Computed values

r2SCAN run on alpha-PbO2 (Pbcn), at 600 K finished: median MFP of heat-carrying phonons = 18 nm, median heat-carrier speed = 2.1 km/s, median lifetime of the phonons responsible for heat conduction = 7.8 ps
r2SCAN run on H₈Sr₂Th (Immm), absolute temperature 300 K finished: median MFP of heat-carrying phonons = 32 nm, median heat-carrier speed = 2.4 km/s, median lifetime of the phonons responsible for heat conduction = 15 ps
r2SCAN+rVV10 run on Ce₂Rb₃Te₆Y (C2/m), absolute temperature 600 K finished: median MFP of heat-carrying phonons = 7.9 nm, median heat-carrier speed = 1.5 km/s, median lifetime of the phonons responsible for heat conduction = 5.2 ps
r2SCAN run on scheelite-type lithium ytterbium fluoride, absolute temperature 300 K finished: median MFP of heat-carrying phonons = 40 nm, median heat-carrier speed = 2.3 km/s, median lifetime of the phonons responsible for heat conduction = 15 ps
r2SCAN+rVV10 run on TiSnO3 (P21/m), at 300 K finished: median MFP of heat-carrying phonons = 15 nm, median heat-carrier speed = 2.5 km/s, median lifetime of the phonons responsible for heat conduction = 6.3 ps
r2SCAN run on beta-vanadyl phosphate, absolute temperature 300 K finished: median MFP of heat-carrying phonons = 16 nm, median heat-carrier speed = 3.1 km/s, median lifetime of the phonons responsible for heat conduction = 5.7 ps
r2SCAN run on GaGdGe₂O₇ (P2₁/c), absolute temperature 600 K finished: median MFP of heat-carrying phonons = 21 nm, median heat-carrier speed = 2.9 km/s, median lifetime of the phonons responsible for heat conduction = 5.1 ps
r2SCAN+rVV10 run on Sn3IrS8 (C2/m), at 600 K finished: median MFP of heat-carrying phonons = 27 nm, median heat-carrier speed = 2.9 km/s, median lifetime of the phonons responsible for heat conduction = 8.9 ps
r2SCAN run on ZnMoO₄ (zinc molybdate) (P2/c), absolute temperature 300 K finished: median MFP of heat-carrying phonons = 6.5 nm, median heat-carrier speed = 2.8 km/s, median lifetime of the phonons responsible for heat conduction = 2.3 ps
r2SCAN run on monoclinic terbium niobate, absolute temperature 600 K finished: median MFP of heat-carrying phonons = 7.2 nm, median heat-carrier speed = 2.9 km/s, median lifetime of the phonons responsible for heat conduction = 2.2 ps
r2SCAN+U run on B₂CrInO₆ (R-3), absolute temperature 300 K finished: median MFP of heat-carrying phonons = 100 nm, median heat-carrier speed = 4.0 km/s, median lifetime of the phonons responsible for heat conduction = 21 ps
r2SCAN+rVV10 run on BiIn₂Te₄ (P4/nnc), absolute temperature 600 K finished: median MFP of heat-carrying phonons = 24 nm, median heat-carrier speed = 1.3 km/s, median lifetime of the phonons responsible for heat conduction = 20 ps
r2SCAN+rVV10 run on Au₃F₈ (P2₁/c), absolute temperature 300 K finished: median MFP of heat-carrying phonons = 14 nm, median heat-carrier speed = 1.3 km/s, median lifetime of the phonons responsible for heat conduction = 8.9 ps
r2SCAN+rVV10 run on AgCuIn₂Se₄ (I-4), absolute temperature 300 K finished: median MFP of heat-carrying phonons = 51 nm, median heat-carrier speed = 1.7 km/s, median lifetime of the phonons responsible for heat conduction = 32 ps
r2SCAN run on ordered Mg₀.₅Zn₀.₅O (R-3m), absolute temperature 300 K finished: median MFP of heat-carrying phonons = 15 nm, median heat-carrier speed = 4.1 km/s, median lifetime of the phonons responsible for heat conduction = 4.3 ps
r2SCAN+U run on CaO₇P₂V (P-1), absolute temperature 300 K finished: median MFP of heat-carrying phonons = 9.3 nm, median heat-carrier speed = 3.1 km/s, median lifetime of the phonons responsible for heat conduction = 2.8 ps
r2SCAN run on B₁₈CScSi₄ (C2/m), absolute temperature 600 K finished: median MFP of heat-carrying phonons = 30 nm, median heat-carrier speed = 5.1 km/s, median lifetime of the phonons responsible for heat conduction = 6.5 ps
r2SCAN run on Bi₂EuIO₄ (P4/mmm), absolute temperature 300 K finished: median MFP of heat-carrying phonons = 20 nm, median heat-carrier speed = 1.9 km/s, median lifetime of the phonons responsible for heat conduction = 12 ps
r2SCAN run on orthorhombic palladium monosilicide, absolute temperature 300 K finished: median MFP of heat-carrying phonons = 37 nm, median heat-carrier speed = 2.7 km/s, median lifetime of the phonons responsible for heat conduction = 13 ps
r2SCAN+rVV10 run on ordered Mg₀.₅Zn₀.₅Te (Pmn2₁), absolute temperature 300 K finished: median MFP of heat-carrying phonons = 260 nm, median heat-carrier speed = 2.0 km/s, median lifetime of the phonons responsible for heat conduction = 140 ps
r2SCAN run on Dy₂O₃ (dysprosium oxide) (P-3m1), absolute temperature 300 K finished: median MFP of heat-carrying phonons = 16 nm, median heat-carrier speed = 3.1 km/s, median lifetime of the phonons responsible for heat conduction = 5.7 ps
r2SCAN run on Al4C2SeS (I-4), at 600 K finished: median MFP of heat-carrying phonons = 66 nm, median heat-carrier speed = 3.9 km/s, median lifetime of the phonons responsible for heat conduction = 15 ps
r2SCAN run on Al₂GaInO₆ (C2/c), absolute temperature 300 K finished: median MFP of heat-carrying phonons = 48 nm, median heat-carrier speed = 3.6 km/s, median lifetime of the phonons responsible for heat conduction = 13 ps
r2SCAN run on Mg₂P₂Sr (P-3m1), absolute temperature 600 K finished: median MFP of heat-carrying phonons = 23 nm, median heat-carrier speed = 3.4 km/s, median lifetime of the phonons responsible for heat conduction = 6.3 ps
r2SCAN+rVV10 run on GePS (Pnna), absolute temperature 300 K finished: median MFP of heat-carrying phonons = 70 nm, median heat-carrier speed = 2.6 km/s, median lifetime of the phonons responsible for heat conduction = 24 ps
r2SCAN+rVV10 run on MnPSe₃ (manganese phosphorus triselenide) (C2/m), absolute temperature 600 K finished: median MFP of heat-carrying phonons = 22 nm, median heat-carrier speed = 2.2 km/s, median lifetime of the phonons responsible for heat conduction = 9.0 ps
r2SCAN+rVV10 run on O₇STe₂ (Pmn2₁), absolute temperature 300 K finished: median MFP of heat-carrying phonons = 16 nm, median heat-carrier speed = 2.0 km/s, median lifetime of the phonons responsible for heat conduction = 7.3 ps
r2SCAN+U run on Ti3O5 (C2/m), at 600 K finished: median MFP of heat-carrying phonons = 10 nm, median heat-carrier speed = 3.8 km/s, median lifetime of the phonons responsible for heat conduction = 2.3 ps
r2SCAN+rVV10 run on GeMg₂Se₄ (I-42m), absolute temperature 300 K finished: median MFP of heat-carrying phonons = 36 nm, median heat-carrier speed = 1.8 km/s, median lifetime of the phonons responsible for heat conduction = 18 ps
r2SCAN run on ordered ZnSe₀.₈₇₅S₀.₁₂₅ (F-43m), absolute temperature 300 K finished: median MFP of heat-carrying phonons = 190 nm, median heat-carrier speed = 2.2 km/s, median lifetime of the phonons responsible for heat conduction = 66 ps
r2SCAN run on O₆PtSrTe (P312), absolute temperature 600 K finished: median MFP of heat-carrying phonons = 17 nm, median heat-carrier speed = 2.6 km/s, median lifetime of the phonons responsible for heat conduction = 6.9 ps
r2SCAN+rVV10 run on AsP3 (Cm), at 600 K finished: median MFP of heat-carrying phonons = 31 nm, median heat-carrier speed = 3.0 km/s, median lifetime of the phonons responsible for heat conduction = 9.3 ps